Mn7H4P6O24 (space group P-1) was studied in r2SCAN+U (remark: the magnetic order is undecided), where its magnetic moment equals 0.1 μ_B/atom.